DFT results

r²SCAN ΔSCF on r²SCAN+rVV10 geometries run on bare α-Al2O3(0001), surface Al atom (bonded to 3 O, and to Br of the adsorbate; 0.4 Å above the adsorbate-free surface's top heavy atom; one of 3 alike) beside intact adsorbed TiBr4, coverage 0.73 per nm² (remark: its lab check passed, but had no case like this; partly dissociated, with a bond stretched by over 18%; its calibration, in a metal, may not carry over) finished: Al 2p3/2 core-level binding energy (CLBE, from the surface's pre-adsorption vacuum level, aligned to one measured peak) = 78.94 eV